We ran r²SCAN on interstitial Ar in Ir [Fm-3m] (most stable site, Ar next to 4 Ir) and found that its Bader charge of Ar is -0.11 e and its Bader volume of Ar is 10.2 Å³.